Ba7CaIr2O12 (space group R32); r2SCAN; formation energy from the elements -2.44 eV per atom